DFT results

hexagonal boron nitride, antisite B on the N sublattice complexed with a substitutional O impurity at the N site, at the measured lattice, charge 0, spin 1/2, about C1 symmetry, nucleus: B with 2 N at 1.44 to 1.46 Å and 1 B at 1.57 Å, 1.57 Å from the atom with the most spin / HSE06 hybrid DFT / CQ(¹¹B) 4.48 MHz / nuclear quadrupole coupling asymmetry η 0.60 / Voronoi atomic spin population ρ 0.080 electrons / integrated s spin density inside the atomic PAW sphere -0.001 electrons / p-projected spin magnetization within the atom's PAW sphere 0.026 electrons